1T-TaS2 (P-3m1) by PBE+D3(BJ) => formation energy -1.15 eV per atom; vs experiment: TaS2 (phase not stated): formation enthalpy -84.6 kcal/mol (298 K)
NiPtGeSi (P2<sub>1</sub>/m, no. 11) by r2SCAN meta-GGA => formation energy -0.48 eV per atom
PdPtFe<sub>2</sub> (Pmmm, no. 47) by DFT (PBEsol) => formation energy -0.14 eV per atom
SnTiHf<sub>2</sub>Pb<sub>4</sub>O<sub>12</sub> (Imm2, no. 44) by SCAN (remark: doubtful: it includes the strain energy of another functional's geometry) => formation energy -2.47 eV per atom
CrI<sub>3</sub>, freestanding sheet by vdW-DF2 (remark: doubtful: it includes the strain energy of another functional's geometry) => formation energy -0.74 eV per atom
NbMoS3Se (P3m1) by PBE+D3(BJ) => formation energy -1.00 eV per atom
WK<sub>2</sub>BrCl<sub>5</sub> (I4mm, no. 107) by PET-OMat-S (machine-learned potential) => formation energy -1.48 eV per atom
CdMgICl<sub>3</sub>, freestanding sheet by PET-MAD-S 1.6 (machine-learned potential) => formation energy -1.59 eV per atom